r2SCAN+rVV10 run on O2PbTl2 (Cmcm) finished: average volume per atom = 22.3 Å^3/atom
DFT (r2SCAN) run on K2AgPdF6 (I4/m) finished: ρ_calc = 4.32 g/cc, energy above the convex hull of competing phases = 5 meV per atom, cohesive energy of the solid = 3.51 eV atom⁻¹, electronic density of states at the Fermi level N(EF) = 0.13 per eV per atom
r2SCAN+rVV10 run on MgO6Rb2Te2 (R-3m) finished: average volume per atom = 17.3 Å^3/atom
DFT (r2SCAN) run on CuI2Na (I-42d) finished: average volume per atom = 34.5 Å^3/atom
r2SCAN+rVV10 run on PbFCl-type calcium hydride bromide finished: heat of formation = -1.55 eV atom⁻¹
DFT (r2SCAN) run on Cs3NiO3 (Cmcm) finished: ρ_calc = 4.80 g/cc, energy above the convex hull of competing phases = -6 meV per atom, cohesive energy of the solid = 3.46 eV atom⁻¹
DFT (r2SCAN) run on MnTiSe2 (P-3m1) finished: ρ_calc = 5.57 g/cc, energy above the convex hull of competing phases = 39 meV per atom, cohesive energy of the solid = 4.31 eV atom⁻¹
PBE linear response, mean field run on Fe5Al4 (I4/mmm), transition: Curie finished: MFA Curie temperature from linear-response Jij = 1128 K
DFT (r2SCAN) run on caesium perchlorate (P21/m) finished: total magnetic moment per atom = 0.00 Bohr magnetons per atom
DFT (r2SCAN) run on MoAs4 (C2/c) finished: ρ_calc = 6.64 g/cc, energy above the convex hull of competing phases = 66 meV per atom, cohesive energy of the solid = 3.52 eV atom⁻¹, electronic density of states at the Fermi level N(EF) = 0.14 per eV per atom
DFT (r2SCAN) run on CaTcSiO5 (C2/c) finished: heat of formation = -2.67 eV atom⁻¹
r2SCAN, from the elastic constants run on KZr3Te6 (R-3) finished: vL (polycrystal) = 2.67 km s⁻¹, S-wave velocity VS of the polycrystalline aggregate = 1.56 km s⁻¹, Debye temperature (TD) derived from the elastic tensor = 140 K